Simulation summary

| compound | symmetry | system | functional | remark | result |
|---|---|---|---|---|---|
| D03 Cu3Al(110) | - | 8.3 Å film | r2SCAN meta-GGA | - | vacuum work function 4.71 eV |
| Sn3ZnO4 | Pmm2 | free-standing 2D crystal, 3 layers | DFT-LDA | - | cleaving energy 0.37 J m⁻² |
| Zr2CAl MAX phase(10-10) | - | 8.5 Å film | DFT (PBE) | doubtful: it includes the strain energy of another functional's geometry | surface energy per unit area 2.22 J m⁻² |
| Be2B | - | (111)-oriented slab, about 11 Å thick, with Ti for the outermost Be | DFT (PBE) | - | mean NN distance 2.012 Å; separation of the outermost nuclei along the surface normal 10.23 Å; nearest-neighbor distance between a substituted site and the rest of the film 2.163 Å |
| LaMn2Si2(101) | I4/mmm | 11.3 Å film | r2SCAN meta-GGA | - | magnetic moment 1.20 Bohr magnetons per atom |
| ordered AlSe0.5S0.5 | R3m | - | PBE+D3(BJ) | - | V/N 22.9 Å^3/atom |
| SiO2 | - | (001)-oriented slab, about 9 Å thick | r2SCAN meta-GGA | - | electron affinity χ 3.88 eV |
| rutile SnO2 | P42/mnm | neutral H interstitial, 24-atom cell, Sn-rich | PET-OMat-S (machine-learned potential) | - | ΔEf 0.23 eV |
| SiGe7 | P-43m | - | r2SCAN meta-GGA | - | compression modulus 75 GPa |
| NbMo2(0001) | P-3m1 | 5.6 Å film | DFT (PBE) | - | mean NN distance 2.544 Å; film thickness (nucleus to nucleus) 4.065 Å; closest atom–atom distance 2.475 Å |
| ordered Sn0.5Ge0.25Si0.25(010) | Cm | 5.5 Å film | rSCAN | doubtful | density of states within about 0.2 eV of the Fermi energy 0.464 states/eV per atom |
| InAl5P6 | P3m1 | - | r2SCAN meta-GGA | - | unit-cell edge length a 3.909 Å; unit-cell edge length c 19.32 Å |
| LuLaB8 | Pmc21 | - | DFT (PBEsol) | - | V/N 10.3 Å^3/atom |
| YLuCl6 | - | Te atom occupying a Cl lattice site in a sheet, 1 in 24 | r2SCAN meta-GGA | - | net magnetic moment of the simulation cell (spin only) 1 μB; maximum spin magnetic moment on a single atom 0.522 μB |
| hexagonal Li3P | - | Ge atom occupying a P lattice site, under +2% of biaxial strain in the (0001) plane, 12.5% Ge | DFT (PBEsol) | doubtful | net magnetic moment of the simulation cell (spin only) 0.110 μB; maximum spin magnetic moment on a single atom 0.021 μB |
| Ti3Ta3Ru4Cu2 | P-3m1 | neutral vacant Ti site (8-fold site), 36-atom cell | DFT (PBE) | - | density of states within about 0.4 eV of the Fermi energy 0.572 states/eV per atom |